Calculated properties

r²SCAN run on a-InGaZnO₄ at a low density of 5.53 g/cm³, Ga atom (bonded to 4 O; 3.06 Å from the defect) at interstitial H (charge -1; as H on metal; nearest metals Ga at 1.6 Å, Zn at 1.7 Å, Ga at 3.1 Å, Ga at 3.1 Å and Ga at 3.1 Å) (remark: such values missed their lab check; a learned potential made the glass; usually not the lowest form at this charge) finished: nuclear quadrupole coupling constant C_Q of ⁷¹Ga = 15.9 MHz, η_Q = 0.66
LAK on r²SCAN geometries run on amorphous mixed oxide of indium, gallium and zinc in the atomic proportions 3:1:1, Ga atom (bonded to 5 O; 3.78 Å from the defect) at an O vacancy holding one H (charge -1; as H on metal; the missing O was bonded to 3 In; nearest metals In at 1.8 Å, In at 2.0 Å, In at 2.5 Å, Zn at 2.6 Å and In at 3.6 Å) (remark: such values missed their lab check; a learned potential made the glass; metals trap two of the electrons, and in HSE06 such forms are almost never as stable as charge +1) finished: nuclear quadrupole coupling constant C_Q of ⁷¹Ga = 15.1 MHz